Calculated properties

diamond-cubic Ge (Fd-3m), As on Ge's site next to C on Ge's site, at the measured lattice, charge -1, C3v symmetry, local vibrational mode: the only one, 2-fold degenerate
functional: DFT-r2SCAN
remark: the cell may be too small; may depend on the cell's size and k-points
fractional contribution of the defect's carbon atom to the kinetic energy of the mode: 0.93
maximum kinetic energy distribution (KED) fraction among the 3 germanium atoms 1.96 Å from the defect's carbon: 0.02
squared amplitude of the normalized mass-weighted eigenvector on a Ge atom 1.96 Å from the defect C, 2nd largest of 3 such values: 0.02
squared amplitude of the normalised mass-weighted eigenvector on a Ge atom 1.96 Å from the defect C, 3rd largest of 3 such values: 0.02

wurtzite GaN (P63mc), B on Ga's site next to interstitial Be, charge 0, C1 but nearly Cs symmetry, local vibrational mode: the 8th highest of 13, mostly of atoms other than the defect's B and Be, in a phonon gap
functional: DFT-r2SCAN
fractional contribution of the defect's beryllium atom to the kinetic energy of the mode: 0.04

α-quartz GeO₂, defect pair of an Al dopant on a Ge site and a Si dopant on a Ge site, charge -1, C1 symmetry, local vibrational mode: the 10th highest of 11, in a phonon gap
functional: DFT-r2SCAN
normalized kinetic energy distribution (KED) weight in the mode for a neighboring O atom 1.75 Å away from the defect's Al: 0.03
fractional contribution of the defect's aluminum atom to the kinetic energy of the mode: 0.03
fraction of the mode's kinetic energy on a nearby Ge atom (smaller contribution of 2 such atoms): 0.02

HfO2 (Pca21), N on O's site next to Ti on Hf's site, charge +3, at a 3-fold site of O, C1 symmetry, local vibrational mode: the only one
functional: DFT-r2SCAN
remark: the structure may be metastable in r2SCAN
fractional contribution of the defect's nitrogen atom to the kinetic energy of the mode: 0.60
KE(O)/KE(mode) for O at 1.45 Å from defect N (higher ratio of 2 such atoms): 0.21
kinetic energy distribution (KED) fraction for the more weakly contributing of 2 O atoms located 1.45 Å from the defect N: 0.16

hexagonal La₂O₃ (P3̄m1, #164), defect pair of an Al dopant on a La site and an Al dopant on a La site, charge 0, Ci but nearly C2h symmetry, local vibrational mode: the 4th highest of 7
functional: DFT-r2SCAN
fractional contribution of one of the defect's two aluminum atoms to the kinetic energy of the mode: 0.23
E_kin(atom)/E_kin(mode) for the other of the two Al atoms in the defect: 0.23
KE(O)/KE(mode) for O at 1.81 Å from defect Al (higher ratio of 2 such atoms): 0.15
kinetic energy distribution (KED) fraction for the more weakly contributing of 2 O atoms located 1.81 Å from the defect Al: 0.14
fractional contribution to the mode's kinetic energy from the largest contributor of 4 oxygen atoms 1.77 Å from the defect's aluminum: 0.06
fraction of the mode's kinetic energy on an O atom 1.77 Å from the defect's Al (2nd largest fraction among 4 such atoms): 0.06

rhombohedral LaAlO₃ (R3̄c, #167), defect pair of a N dopant on an O site and a N dopant on an O site, charge +4, C1 symmetry, local vibrational mode: the only one, mainly a stretch of N-N
functional: DFT-r2SCAN
remark: the structure may be metastable in r2SCAN
fractional contribution of one of the defect's two nitrogen atoms to the kinetic energy of the mode: 0.50
E_kin(atom)/E_kin(mode) for the other of the two N atoms in the defect: 0.50
angle between the c axis and the displacement of one of the two N atoms in the defect: 86 °

zinc-blende GaP, defect pair of a N dopant on a P site and a Si dopant on a Ga site, charge 0, C3v symmetry, local vibrational mode: the 2nd highest of 2, shared by the defect's N and Si, 2-fold degenerate
functional: DFT-r2SCAN
fractional contribution of the defect's silicon atom to the kinetic energy of the mode: 0.45
fractional contribution of the defect's nitrogen atom to the kinetic energy of the mode: 0.24
maximum kinetic energy distribution (KED) fraction among the 3 phosphorus atoms 2.33 Å from the defect's silicon: 0.08
squared amplitude of the normalized mass-weighted eigenvector on a P atom 2.33 Å from the defect Si, 2nd largest of 3 such values: 0.07
squared amplitude of the normalised mass-weighted eigenvector on a P atom 2.33 Å from the defect Si, 3rd largest of 3 such values: 0.07

cubic Y₂O₃ (Ia3̄, #206), defect pair of a Ca dopant on an Y site and a Si dopant on an Y site, charge +1, C1 symmetry, local vibrational mode: the highest of 4, mainly a stretch of O-Si
functional: DFT-r2SCAN
fractional contribution of the defect's silicon atom to the kinetic energy of the mode: 0.46
normalized kinetic energy distribution (KED) weight in the mode for a neighboring O atom 1.67 Å away from the defect's Si: 0.33
normalized kinetic energy distribution (KED) weight in the mode for a neighboring O atom 1.68 Å away from the defect's Si: 0.12
normalized kinetic energy distribution (KED) weight in the mode for a neighboring O atom 1.69 Å away from the defect's Si: 0.04
displacement angle θ relative to ⟨111⟩ (defect Si): 14 °

4H-SiC, defect pair of an Al dopant on a Si site and a vacancy on the C sublattice, 4H polytype, charge -2, Cs symmetry, local vibrational mode: the 3rd highest of 3, mostly of atoms other than the defect's Al, in a phonon gap
functional: DFT-r2SCAN
fraction of the mode's kinetic energy on a C atom 2.10 Å from the defect's Al atom: 0.45
higher of the kinetic energy distribution (KED) fractions for the 2 carbon atoms 2.05 Å from the defect's aluminum: 0.11
fractional contribution of a nearby silicon atom to the kinetic energy of the mode (greater of 2 such contributions): 0.06
fraction of the mode's kinetic energy on a nearby Si atom (smaller contribution of 2 such atoms): 0.06
kinetic energy fraction of the mode localized on the smaller contributor of the 2 C neighbors at 2.05 Å from the defect Al: 0.06
fractional contribution of the defect's aluminum atom to the kinetic energy of the mode: 0.02

zinc-blende InP, P self-interstitial, charge 0, Cs symmetry, local vibrational mode: the highest of 3 found about its light atoms, mainly a stretch of P-P
functional: DFT-r2SCAN
fractional contribution of the defect's phosphorus atom to the kinetic energy of the mode: 0.50
proportion of the vibrational mode's kinetic energy localised on one phosphorus atom 2.13 Å from the defect's phosphorus: 0.48
displacement angle θ relative to ⟨110⟩ (defect P): 15 °

CuAu-I ordered InGaAs2 (P-4m2), S on As's site next to a vacancy of Ga, In and Ga in alternate (001) planes (the real alloy is mostly random), charge -2, Cs symmetry, local vibrational mode: the 2nd highest of 2
functional: DFT-r2SCAN
fractional contribution of the defect's sulfur atom to the kinetic energy of the mode: 0.84
KE(In)/KE(mode) for In at 2.56 Å from defect S (higher ratio of 2 such atoms): 0.04
kinetic energy distribution (KED) fraction for the more weakly contributing of 2 In atoms located 2.56 Å from the defect S: 0.04
angle between the c axis and the displacement of the defect S atom: 90 °

cubic BAs (F4̄3m, #216), defect pair of a C dopant on an As site and a Si dopant on a B site, charge 0, C3v symmetry, local vibrational mode: the 9th highest of 9, shared by the defect's C and Si, in a phonon gap
functional: DFT-r2SCAN
fractional contribution of the defect's silicon atom to the kinetic energy of the mode: 0.48
fractional contribution of the defect's carbon atom to the kinetic energy of the mode: 0.14
fractional contribution to the mode's kinetic energy from the largest contributor of 3 arsenic atoms 2.33 Å from the defect's silicon: 0.07
fraction of the mode's kinetic energy on an As atom 2.33 Å from the defect's Si (2nd largest fraction among 3 such atoms): 0.07
kinetic energy distribution (KED) fraction for the 3rd most contributing of 3 As atoms located 2.33 Å from the defect Si: 0.07
displacement angle θ relative to ⟨111⟩ (defect Si): 1 °

zinc-blende AlAs (F-43m), O on As's site next to interstitial H, charge +2, Cs symmetry, local vibrational mode: the 7th highest of 7, in a phonon gap
functional: DFT-r2SCAN
KE(Al)/KE(mode) for Al at 1.93 Å from defect O (higher ratio of 2 such atoms): 0.18
kinetic energy distribution (KED) fraction for the more weakly contributing of 2 Al atoms located 1.93 Å from the defect O: 0.16
fractional contribution of the defect's oxygen atom to the kinetic energy of the mode: 0.12
fraction of the mode's kinetic energy on a nearby As atom (largest contribution among 4 such atoms): 0.11
mode kinetic energy fraction on the 2nd-largest contributor of 4 nearby As atoms: 0.11
modal KE fraction (nearby As, 3rd highest value of 4): 0.05

bixbyite In₂O₃ (Ia3̄, #206), defect pair of a Zr dopant on an In site and an O self-interstitial, charge -1, C1 symmetry, local vibrational mode: the 3rd highest of 5, mostly of atoms other than the defect's O
functional: DFT-r2SCAN
remark: may lie within the host's longitudinal optical band
mode kinetic energy fraction on O at 2.46 Å from the defect's O: 0.37
mode kinetic energy fraction on O at 2.54 Å from the defect's O: 0.15
fractional contribution of the defect's oxygen atom to the kinetic energy of the mode: 0.10
kinetic energy fraction of the mode localized on an O atom near the defect: 0.09
mode kinetic energy fraction on O at 2.58 Å from the defect's O: 0.03
mode kinetic energy fraction on O at 2.66 Å from the defect's O: 0.02

wurtzite AlN, C dopant on an Al site, charge 0, Cs symmetry, local vibrational mode: the 2nd highest of 3
functional: DFT-r2SCAN
fractional contribution of the defect's carbon atom to the kinetic energy of the mode: 0.63
KE(N)/KE(mode) for N at 1.50 Å from defect C (higher ratio of 2 such atoms): 0.10
kinetic energy distribution (KED) fraction for the more weakly contributing of 2 N atoms located 1.50 Å from the defect C: 0.09
normalized kinetic energy distribution (KED) weight in the mode for a neighboring N atom 1.49 Å away from the defect's C: 0.06
angle between the c axis and the displacement of the defect C atom: 82 °

hafnon (HfSiO₄), defect pair of a B dopant on a Si site and an Y dopant on a Hf site, charge 0, Cs symmetry, local vibrational mode: the 3rd highest of 3, in a phonon gap
functional: DFT-r2SCAN
normalized kinetic energy distribution (KED) weight in the mode for a neighboring O atom 1.54 Å away from the defect's B: 0.27
normalized kinetic energy distribution (KED) weight in the mode for a neighboring O atom 1.52 Å away from the defect's B: 0.24
fractional contribution of the defect's boron atom to the kinetic energy of the mode: 0.23
KE(O)/KE(mode) for O at 1.38 Å from defect B (higher ratio of 2 such atoms): 0.11
kinetic energy distribution (KED) fraction for the more weakly contributing of 2 O atoms located 1.38 Å from the defect B: 0.11
angle between the c axis and the displacement of the defect B atom: 4 °

zircon (ZrSiO₄), defect pair of a N dopant on an O site and a P dopant on a Si site, charge 0, Cs symmetry, local vibrational mode: the highest of 2, mainly a stretch of P-N
functional: DFT-r2SCAN
fractional contribution of the defect's nitrogen atom to the kinetic energy of the mode: 0.65
fractional contribution of the defect's phosphorus atom to the kinetic energy of the mode: 0.22
angle between the c axis and the displacement of the defect N atom: 55 °

cubic GaAs, defect pair of a B dopant on a Ga site and H at an interstitial site, charge +1, Cs symmetry, local vibrational mode: the 5th highest of 6, shared by the defect's B and H
functional: DFT-r2SCAN
remark: the structure may be metastable in r2SCAN
fractional contribution of the defect's boron atom to the kinetic energy of the mode: 0.63
fractional contribution of the defect's hydrogen atom to the kinetic energy of the mode: 0.30
normalized kinetic energy distribution (KED) weight in the mode for a neighboring As atom 2.15 Å away from the defect's B: 0.05
displacement angle θ relative to ⟨111⟩ (defect B): 16 °

ordered Hf₀.₅Zr₀.₅O₂ (Pc, #7), defect pair of a C dopant on an O site and a N dopant on an O site, polar orthorhombic phase, Hf and Zr in alternate (001) planes, charge -1, at a 4-fold site of O and a 3-fold site of O, C1 symmetry, local vibrational mode: the only one, mainly a stretch of N-C
functional: DFT-r2SCAN
fractional contribution of the defect's carbon atom to the kinetic energy of the mode: 0.56
fractional contribution of the defect's nitrogen atom to the kinetic energy of the mode: 0.37

wurtzite ZnO, defect pair of a N dopant on an O site and a Na dopant on a Zn site, charge +2, C1 symmetry, local vibrational mode: the highest of 2, mainly a stretch of O-N
functional: DFT-r2SCAN
fractional contribution of the defect's nitrogen atom to the kinetic energy of the mode: 0.54
normalized kinetic energy distribution (KED) weight in the mode for a neighboring O atom 1.26 Å away from the defect's N: 0.46
angle between the c axis and the displacement of the defect N atom: 63 °

monoclinic ZrO₂ (P2₁/c, #14), defect pair of a C dopant on an O site and a La dopant on a Zr site, charge 0, at a 4-fold site of O, C1 symmetry, local vibrational mode: the highest of 2, mainly a stretch of O-C
functional: DFT-r2SCAN
fractional contribution of the defect's carbon atom to the kinetic energy of the mode: 0.57
normalized kinetic energy distribution (KED) weight in the mode for a neighboring O atom 1.40 Å away from the defect's C: 0.42

2H-MoS2 (P63/mmc), P on S's site next to a vacancy of Mo, 2H polytype, at the measured lattice, charge -3, C1 but nearly Cs symmetry, local vibrational mode: the 2nd highest of 2, in a phonon gap
functional: DFT-r2SCAN
remark: the structure may be metastable in r2SCAN
fractional contribution of the defect's phosphorus atom to the kinetic energy of the mode: 0.50
normalized kinetic energy distribution (KED) weight in the mode for a neighboring S atom 2.08 Å away from the defect's P: 0.21
fraction of the mode's kinetic energy on a Mo atom 2.46 Å from the defect's P atom: 0.02
angle between the c axis and the displacement of the defect P atom: 90 °

h-BN (P6₃/mmc, #194), defect pair of a C dopant on a B site and a vacancy on the B sublattice, at the measured lattice, charge -2, C1 symmetry, local vibrational mode: the only one, mainly a stretch of N-C
functional: DFT-r2SCAN
fractional contribution of the defect's carbon atom to the kinetic energy of the mode: 0.45
normalized kinetic energy distribution (KED) weight in the mode for a neighboring N atom 1.28 Å away from the defect's C: 0.36
angle between the c axis and the displacement of the defect C atom: 85 °

2H-WS2 (P63/mmc), C on S's site next to N on S's site, 2H polytype, at the measured lattice, charge -1, C3v symmetry, local vibrational mode: the 3rd highest of 4, 2-fold degenerate
functional: DFT-r2SCAN
fractional contribution of the defect's nitrogen atom to the kinetic energy of the mode: 0.96